DFT results

With DFT-PBEsol, we obtain for SrRhZn(100) surface (#129) (6.7 Å film) a workfunction of 3.29 eV. Calculations on an As substitutional on Se (site 3 of 3) in a sheet of Pt3TeS2Se3 (1 in 9) with DFT-r2SCAN (remark: doubtful) yield a workfunction of 5.34 eV. With DFT-r2SCAN, we obtain for Ta4FePt(101) surface (#124) (5.9 Å film) a workfunction of 4.29 eV. Calculations on the (001) surface of Ru6Al5P (Immm) (12.5 Å film) with DFT-HSE06 yield a workfunction of 4.74 eV.